First-principles data

ordered In0.5Al1.5NP (space group P3m1) | HSE06 | calculated bandgap: 0.41 eV